Calculated properties

MoGaGe [P3_212, trigonal] by r2SCAN meta-GGA -> net magnetization 0.00 μB per atom
HfPd2Ag2 [Cmmm, orthorhombic] by DFT (PBEsol) -> net magnetization 0.00 μB per atom
Ti2GeN4 [Fd-3m, cubic] by r2SCAN meta-GGA -> ρ_calc 5.08 g/cc, energy relative to competing phases 75 meV atom⁻¹, cohesive energy 5.75 eV/atom, Fermi-level density of states 0.06 per eV per atom
Be2Co4Al2O11 [C2/c, monoclinic] by DFT (PBEsol) -> volume 8.5 A^3/atom
Ba3FeSi2O8 [C2/m, monoclinic], H interstitial defect by r2SCAN meta-GGA -> ΔV_rel(H_i) 5.0 Å3, change in total magnetic moment of the cell on adding one H atom 0.11 μ_B
BaNb3O6 [Immm], (011) surface by r2SCAN meta-GGA -> work function Φ 2.20 eV
NaZr3N4 [R-3m, rhombohedral] by r2SCAN meta-GGA -> G 103 GPa, elastic modulus (E) 253 GPa
Mg3Pd [P6_3/mmc, hexagonal] by r2SCAN meta-GGA -> G 21 GPa, elastic modulus (E) 56 GPa